Calculations on CrTaTe₄ [P2/m, No. 10] (-1% [010] uniaxial strain) with rev-vdW-DF2 yield a d_max from Ta to its first coordination shell of 2.798 Å and a mean transverse normal strain of 0.475 %.

Calculations on YLuTa2O8 [P2] (-1.2% biaxial strain in the (010) plane) with DFT-r2SCAN yield a d_max from Ta to its first coordination shell of 2.201 Å and an out-of-plane strain normal to (010) of 1.240 %.

Calculations on TaNbN2 [Ama2] (-1.6% biaxial strain in the (100) plane) with DFT-PBE yield a d_max from Ta to its first coordination shell of 2.226 Å and an out-of-plane strain normal to (100) of 0.586 %.

With DFT-PBEsol, we obtain for Ta2W3 [Fmmm] a d_max from Ta to its first coordination shell of 2.779 Å.

With DFT-r2SCAN, we obtain for TiTaC₂ [Pmmn, No. 59] (+2.4% [100] uniaxial strain) a d_max from Ta to its first coordination shell of 2.246 Å and a mean transverse normal strain of -0.468 %.

Calculations on TiTaAl₄ [Imma, No. 74] with DFT-PBEsol yield a d_max from Ta to its first coordination shell of 3.089 Å.

With DFT-PBEsol, we obtain for weberite-type Y₃TaO₇ [C222₁, No. 20] (-3% (001) biaxial strain) a d_max from Ta to its first coordination shell of 2.002 Å and an out-of-plane strain normal to (001) of 2.283 %.

With DFT-PBEsol, we obtain for Ta₃VO₁₀ [Pm, No. 6] a d_max from Ta to its first coordination shell of 2.235 Å.

Calculations on ScTaO₄ [Cmmm, No. 65] with DFT-PBEsol yield a d_max from Ta to its first coordination shell of 2.016 Å.

With DFT-PBEsol, we obtain for Ta₂O₅ [Pmmn, No. 59] (+1.5% (001) biaxial strain) a d_max from Ta to its first coordination shell of 2.228 Å and an out-of-plane strain normal to (001) of -0.190 %.

With DFT-r2SCAN, we obtain for Ta₂NbW₃ [Cmmm, No. 65] (+2% (001) biaxial strain) a d_max from Ta to its first coordination shell of 2.864 Å and an out-of-plane strain normal to (001) of -2.012 %.

Calculations on TaNbO5 [Cm] (-2.25% biaxial strain in the (001) plane) with DFT-r2SCAN yield a d_max from Ta to its first coordination shell of 2.114 Å and an out-of-plane strain normal to (001) of 3.951 %.